Simulation summary

- Cs3MoF6 in I4/mmm, no. 139: r2SCAN+U shifted to the HSE06 gap refractive index at long wavelengths 1.54, electronic permittivity 2.38, refractive index at 589 nm 1.56, birefringence at long wavelengths 0.007, birefringence at 589 nm 0.007, Abbe number 58
- TeAt3 in C2/m, no. 12: r2SCAN shifted to the HSE06 gap+SOC refractive index at long wavelengths 3.51, electronic permittivity 12.3, refractive index at 589 nm 3.79, birefringence at long wavelengths 1.650, birefringence at 589 nm 1.391, onset of direct absorption at 1 per μm 1.36 eV
- antifluorite disodium telluride: r2SCAN+rVV10 shifted to the HSE06 gap refractive index at long wavelengths 2.03, electronic permittivity 4.13, refractive index at 589 nm 2.16, Abbe number 9.7, onset of direct absorption at 1 per μm 2.95 eV, theoretical onset above band gap 0.02 eV
- CaAg2SiF8 in P2/m, no. 10: r2SCAN shifted to the HSE06 gap refractive index at long wavelengths 1.50, electronic permittivity 2.25, refractive index at 589 nm 1.51, birefringence at long wavelengths 0.036, birefringence at 589 nm 0.039, Abbe number 65
- C4H10I3NZr in P-1: r2SCAN+rVV10 shifted to the HSE06 gap refractive index at long wavelengths 1.99, electronic permittivity 3.96, refractive index at 589 nm 2.09, birefringence at long wavelengths 0.098, birefringence at 589 nm 0.140, Abbe number 12
- RbNaWS4 in P21/m: r2SCAN+rVV10 shifted to the HSE06 gap refractive index at long wavelengths 2.24, electronic permittivity 5.00, refractive index at 589 nm 2.43, birefringence at long wavelengths 0.027, birefringence at 589 nm 0.062, onset of direct absorption at 1 per μm 2.89 eV
- Rb4Au2SbP in Amm2: r2SCAN+rVV10 shifted to the HSE06 gap refractive index at long wavelengths 2.58, electronic permittivity 6.67, refractive index at 589 nm 3.25, birefringence at long wavelengths 0.495, birefringence at 589 nm 0.665, onset of direct absorption at 1 per μm 2.11 eV
- δ-aluminium oxide hydroxide in Pmn2_1, no. 31: r2SCAN shifted to the HSE06 gap refractive index at long wavelengths 1.69, electronic permittivity 2.87, refractive index at 589 nm 1.71, birefringence at long wavelengths 0.055, birefringence at 589 nm 0.056, Abbe number 96 [measured: AlO(OH) (boehmite, Cmcm): refractive index = 1.624 (at 589 nm, single value); AlO(OH) (diaspore, Pnma): size of the birefringence = 0.048 (single crystal, at 589 nm)]
- Li5NbO5 in C2/m, no. 12: r2SCAN shifted to the HSE06 gap refractive index at long wavelengths 1.89, electronic permittivity 3.57, refractive index at 589 nm 1.93, birefringence at long wavelengths 0.044, birefringence at 589 nm 0.047, Abbe number 29
- NiCrO4 (nickel(II) chromate) in C2/m, no. 12: r2SCAN+U shifted to the HSE06 gap refractive index at long wavelengths 2.30, electronic permittivity 5.31, refractive index at 589 nm 2.44, birefringence at long wavelengths 0.061, birefringence at 589 nm 0.058, Abbe number 12
- NpOF in Pmmn, no. 59: r2SCAN shifted to the HSE06 gap refractive index at long wavelengths 2.05, electronic permittivity 4.20, refractive index at 589 nm 2.18, birefringence at long wavelengths 0.101, birefringence at 589 nm 0.145, onset of direct absorption at 1 per μm 2.82 eV
- RbPaCl5 in C2/c, no. 15: r2SCAN+rVV10 shifted to the HSE06 gap refractive index at long wavelengths 1.69, electronic permittivity 2.84, refractive index at 589 nm 1.71, birefringence at long wavelengths 0.054, birefringence at 589 nm 0.058, Abbe number 44
- RbZnRuBr6 in P312, no. 149: r2SCAN+rVV10 shifted to the HSE06 gap refractive index at long wavelengths 1.98, electronic permittivity 3.90, refractive index at 589 nm 1.92, birefringence at long wavelengths 0.137, birefringence at 589 nm 0.148, onset of direct absorption at 1 per μm 1.89 eV
- Fr2LiScF6 in Fm-3m, no. 225: r2SCAN shifted to the HSE06 gap refractive index at long wavelengths 1.57, electronic permittivity 2.46, refractive index at 589 nm 1.58, Abbe number 85, onset of direct absorption at 1 per μm 8.81 eV, theoretical onset above band gap 0.00 eV
- NaAlVCl6 in P-31c: r2SCAN+U shifted to the HSE06 gap refractive index at long wavelengths 1.75, electronic permittivity 3.05, refractive index at 589 nm 1.77, birefringence at long wavelengths 0.036, birefringence at 589 nm 0.040, Abbe number 43
- La3AlVS7 in P6_3, no. 173: r2SCAN shifted to the HSE06 gap refractive index at long wavelengths 2.44, electronic permittivity 5.97, refractive index at 589 nm 2.58, birefringence at long wavelengths 0.005, birefringence at 589 nm 0.023, onset of direct absorption at 1 per μm 2.88 eV
- NdMoO4Br in P-1: r2SCAN shifted to the HSE06 gap refractive index at long wavelengths 1.99, electronic permittivity 3.96, refractive index at 589 nm 2.04, birefringence at long wavelengths 0.158, birefringence at 589 nm 0.176, Abbe number 25
- TlMn2SnO6 in P1, no. 1: r2SCAN+U shifted to the HSE06 gap refractive index at long wavelengths 2.39, electronic permittivity 5.69, refractive index at 589 nm 3.13, birefringence at long wavelengths 0.250, birefringence at 589 nm 1.024, onset of direct absorption at 1 per μm 1.78 eV
- Mg2Sn2As3P in C2, no. 5: r2SCAN+rVV10 shifted to the HSE06 gap refractive index at long wavelengths 3.03, electronic permittivity 9.17, refractive index at 589 nm 3.62, birefringence at long wavelengths 0.047, birefringence at 589 nm 0.089, onset of direct absorption at 1 per μm 1.61 eV
- CsSb2Br7 in P-1, no. 2: r2SCAN+rVV10 shifted to the HSE06 gap refractive index at long wavelengths 2.17, electronic permittivity 4.71, refractive index at 589 nm 2.31, birefringence at long wavelengths 0.055, birefringence at 589 nm 0.074, Abbe number 11
- Ba3Sr2Sb3 in P63/mcm: r2SCAN+rVV10 shifted to the HSE06 gap refractive index at long wavelengths 3.22, electronic permittivity 10.4, refractive index at 589 nm 3.91, birefringence at long wavelengths 0.053, birefringence at 589 nm 0.390, onset of direct absorption at 1 per μm 0.93 eV
- TlSb4F13 in I-4, no. 82: r2SCAN shifted to the HSE06 gap refractive index at long wavelengths 1.69, electronic permittivity 2.87, refractive index at 589 nm 1.72, birefringence at long wavelengths 0.029, birefringence at 589 nm 0.032, Abbe number 37
- TmCd2SbO6 in R3, no. 146: r2SCAN shifted to the HSE06 gap refractive index at long wavelengths 1.97, electronic permittivity 3.87, refractive index at 589 nm 2.01, birefringence at long wavelengths 0.040, birefringence at 589 nm 0.043, Abbe number 33
- C14H11ClF3N in P-1, no. 2: r2SCAN+rVV10 shifted to the HSE06 gap refractive index at long wavelengths 1.86, electronic permittivity 3.45, refractive index at 589 nm 1.98, birefringence at long wavelengths 0.638, birefringence at 589 nm 0.847, onset of direct absorption at 1 per μm 3.04 eV
- K2AgVCl6 in I4/m, no. 87: r2SCAN+U+rVV10 shifted to the HSE06 gap refractive index at long wavelengths 1.86, electronic permittivity 3.47, refractive index at 589 nm 1.94, birefringence at long wavelengths 0.098, birefringence at 589 nm 0.150, Abbe number 11
- KBi(NO3)Cl3 in P2_1/c, no. 14: r2SCAN shifted to the HSE06 gap+SOC refractive index at long wavelengths 1.88, electronic permittivity 3.55, refractive index at 589 nm 1.94, birefringence at long wavelengths 0.062, birefringence at 589 nm 0.069, Abbe number 21
- RbTbSnBr6 in P312, no. 149: r2SCAN+rVV10 shifted to the HSE06 gap refractive index at long wavelengths 1.90, electronic permittivity 3.62, refractive index at 589 nm 1.98, birefringence at long wavelengths 0.056, birefringence at 589 nm 0.073, Abbe number 17
- infinite-layer SrFeO2 in P4/mmm: r2SCAN+U shifted to the HSE06 gap refractive index at long wavelengths 2.17, electronic permittivity 4.72, refractive index at 589 nm 2.41, birefringence at long wavelengths 0.199, birefringence at 589 nm 0.587, onset of direct absorption at 1 per μm 2.17 eV
- La6RhGe2S14 in P1, no. 1: r2SCAN shifted to the HSE06 gap refractive index at long wavelengths 2.56, electronic permittivity 6.54, refractive index at 589 nm 2.75, birefringence at long wavelengths 0.046, birefringence at 589 nm 0.108, onset of direct absorption at 1 per μm 2.37 eV
- Fr5RbF6 in C2/m: r2SCAN shifted to the HSE06 gap refractive index at long wavelengths 1.57, electronic permittivity 2.46, refractive index at 589 nm 1.58, birefringence at long wavelengths 0.001, birefringence at 589 nm 0.001, Abbe number 70
- CuPtRhS4 in Imma, no. 74: r2SCAN shifted to the HSE06 gap refractive index at long wavelengths 3.60, electronic permittivity 13.0, refractive index at 589 nm 4.46, birefringence at long wavelengths 0.020, birefringence at 589 nm 0.153, onset of direct absorption at 1 per μm 1.59 eV
- Zn2(O2)F4 in Cm, no. 8: r2SCAN+rVV10 shifted to the HSE06 gap refractive index at long wavelengths 1.48, electronic permittivity 2.18, refractive index at 589 nm 1.49, birefringence at long wavelengths 0.064, birefringence at 589 nm 0.066, Abbe number 64